DFT results

When orthorhombic magnesium cobaltite [#59] (-3.6% (100) biaxial strain, out-of-plane dimension fixed) is calculated with GGA-PBE, the me* is 1.11 m0.
When orthorhombic Al4As3Sb [#38] is calculated with PBE+D3, the me* is 0.13 m0.
We ran GGA-PBEsol on Cu2GaAlO4 [P2/m] and found that its me* is 0.57 m0.
We ran DFT-LDA on MgHgZn6S8 [P3m1] and found that its me* is 0.17 m0.